Calculated properties

Zn$_3$(AsO$_4$)$_2$ (zinc arsenate) (P2$_1$/c, No. 14), T = 300 K / r²SCAN / lattice contribution to the thermal conductivity along a within one grain of size 100 nm 1.4 W/m-K / lattice thermal conductivity along the b axis within a single 100 nm grain 0.95 W/m-K / c-axis lattice thermal conductivity of a single 100 nm grain 1.1 W/m-K
MnNiCa$_2$O$_6$ (P312, No. 149), T = 600 K / r²SCAN+U / lattice contribution to the thermal conductivity along a within one grain of size 100 nm 2.6 W/m-K / lattice thermal conductivity along the b axis within a single 100 nm grain 2.6 W/m-K / c-axis lattice thermal conductivity of a single 100 nm grain 14 W/m-K
AlPtLaO$_6$ (P312, No. 149), T = 300 K / r²SCAN / lattice contribution to the thermal conductivity along a within one grain of size 100 nm 3.2 W/m-K / lattice thermal conductivity along the b axis within a single 100 nm grain 3.2 W/m-K / c-axis lattice thermal conductivity of a single 100 nm grain 2.9 W/m-K
Ta$_2$Sb$_2$S$_7$ (Imm2, No. 44), T = 300 K / r²SCAN+rVV10 / lattice contribution to the thermal conductivity along a within one grain of size 100 nm 4.2 W/m-K / lattice thermal conductivity along the b axis within a single 100 nm grain 1.2 W/m-K / c-axis lattice thermal conductivity of a single 100 nm grain 0.41 W/m-K
VAg$_3$SeS$_3$ (R3m, No. 160), T = 300 K / r²SCAN+rVV10 / lattice contribution to the thermal conductivity along a within one grain of size 100 nm 0.84 W/m-K / lattice thermal conductivity along the b axis within a single 100 nm grain 0.84 W/m-K / c-axis lattice thermal conductivity of a single 100 nm grain 0.80 W/m-K
Ba$_2$In$_2$O$_5$ (barium indate) (Pmm2, No. 25), T = 300 K / r²SCAN / lattice contribution to the thermal conductivity along a within one grain of size 100 nm 2.4 W/m-K / lattice thermal conductivity along the b axis within a single 100 nm grain 1.7 W/m-K / c-axis lattice thermal conductivity of a single 100 nm grain 1.6 W/m-K
PtCa$_3$O$_6$ (R$\bar{3}$, No. 148), T = 300 K / r²SCAN (remark: metallic, and in good metals electrons carry most of the heat; the lattice part leaves out scattering by electrons, so may be too high) / lattice contribution to the thermal conductivity along a within one grain of size 100 nm 4.1 W/m-K / lattice thermal conductivity along the b axis within a single 100 nm grain 4.1 W/m-K / c-axis lattice thermal conductivity of a single 100 nm grain 3.6 W/m-K
CaLaFeTaO6 (Pc), at 300 K / r²SCAN+U / lattice contribution to the thermal conductivity along a within one grain of size 100 nm 2.2 W/m-K / lattice thermal conductivity along the b axis within a single 100 nm grain 1.9 W/m-K / c-axis lattice thermal conductivity of a single 100 nm grain 2.2 W/m-K
BaMn$_2$P$_4$O$_{14}$ (P$\bar{1}$, No. 2), T = 600 K / r²SCAN+U / lattice contribution to the thermal conductivity along a within one grain of size 100 nm 1.9 W/m-K / lattice thermal conductivity along the b axis within a single 100 nm grain 1.9 W/m-K / c-axis lattice thermal conductivity of a single 100 nm grain 1.1 W/m-K
SnIn$_2$CdAs$_4$ (I$\bar{4}$2m, No. 121), T = 300 K / r²SCAN+rVV10 / lattice contribution to the thermal conductivity along a within one grain of size 100 nm 4.3 W/m-K / lattice thermal conductivity along the b axis within a single 100 nm grain 4.3 W/m-K / c-axis lattice thermal conductivity of a single 100 nm grain 4.1 W/m-K
GaSiPS (P3m1, No. 156), T = 300 K / r²SCAN+rVV10 / lattice contribution to the thermal conductivity along a within one grain of size 100 nm 24 W/m-K / lattice thermal conductivity along the b axis within a single 100 nm grain 24 W/m-K / c-axis lattice thermal conductivity of a single 100 nm grain 1.0 W/m-K
Sn$_2$Mg$_2$AsP$_3$ (C2, No. 5), T = 600 K / r²SCAN+rVV10 / lattice contribution to the thermal conductivity along a within one grain of size 100 nm 3.5 W/m-K / lattice thermal conductivity along the b axis within a single 100 nm grain 3.1 W/m-K / c-axis lattice thermal conductivity of a single 100 nm grain 3.2 W/m-K
FeSr$_2$F$_7$ (P2$_1$/c, No. 14), T = 300 K / r²SCAN+U / lattice contribution to the thermal conductivity along a within one grain of size 100 nm 1.5 W/m-K / lattice thermal conductivity along the b axis within a single 100 nm grain 1.4 W/m-K / c-axis lattice thermal conductivity of a single 100 nm grain 1.5 W/m-K
ZrGeTe$_4$ (Cmc2$_1$, No. 36), T = 300 K / r²SCAN+rVV10 / lattice contribution to the thermal conductivity along a within one grain of size 100 nm 4.8 W/m-K / lattice thermal conductivity along the b axis within a single 100 nm grain 0.47 W/m-K / c-axis lattice thermal conductivity of a single 100 nm grain 1.6 W/m-K
MnGeO$_4$ (Cmmm, No. 65), T = 300 K / r²SCAN+U / lattice contribution to the thermal conductivity along a within one grain of size 100 nm 22 W/m-K / lattice thermal conductivity along the b axis within a single 100 nm grain 18 W/m-K / c-axis lattice thermal conductivity of a single 100 nm grain 36 W/m-K
Pb$_2$O$_3$ (lead sesquioxide) (R$\bar{3}$, No. 148), T = 300 K / r²SCAN+rVV10 / lattice contribution to the thermal conductivity along a within one grain of size 100 nm 3.1 W/m-K / lattice thermal conductivity along the b axis within a single 100 nm grain 3.1 W/m-K / c-axis lattice thermal conductivity of a single 100 nm grain 1.1 W/m-K